With r2SCAN meta-GGA, we obtain for In₆Mn₂PtO₈ [#225] a net magnetization of 0.0 μB/atom.